| compound | symmetry | case | functional | calculated minimum direct band gap [eV] |
|---|---|---|---|---|
| Ba4PI5 | C2/m | - | hybrid DFT (HSE06) | 2.496 |
| KCuO2 | Cmcm | (100) surface, 8.9 Å film | r2SCAN+D3(BJ)-ATM | 1.148 |
| ZrSnO₄(100) surface | I4̄m2, #119 | d_slab = 5.9 Å | HISS+SOC | 4.981 |
| HgSb₂(110) surface | I4₁/amd, #141 | d_slab = 8.2 Å | HSE12s | 0.829 |